HCOOH* dissociation into HCO* and OH* on Mo(110) with 1.7 preadsorbed (CH3)3CN per nm², in-plane cell area 1.75 nm² by harmonic transition-state theory on r²SCAN+rVV10//rev-vdW-DF2 (remark: the same calculation in rev-vdW-DF2 missed its lab check on clean surfaces' barriers; any barrier to entering the layer is left out) => log10 of the reactive uptake coefficient at 300 °C, excluding site blocking by the layer 0.0